Calculated properties

Calculations on an O vacancy with added H and F near the interface of orthorhombic Hf0.5Zr0.5O2(100) on amorphous SiO2 (0.7 Å into the orthorhombic Hf0.5Zr0.5O2 from interface 1) with HSE06 (remark: one site in one model; a metastable level; its depth differs with its charge; this method missed its lab check) yield a transition level above valence band of orthorhombic Hf0.5Zr0.5O2 (+1/0) of 3.16 eV and a transition level above valence band of orthorhombic Hf0.5Zr0.5O2 (0/-1) of 5.25 eV.